DFT results

dimolybdenum nitride (Mo2N) [Pbcn]
functional: DFT-r2SCAN
calculated energy gap: 0.00 eV
experiment: Mo2N (phase not stated): band gap = 0 eV (a metal, no gap)

CaV4O6 [Cmcm]
functional: DFT-r2SCAN
calculated energy gap: 0.07 eV